Task: estimate the HSE06 hybrid DFT result for Cu2V2Mo7S18 [C2/m].
Answer: theoretical energy gap 1.23 eV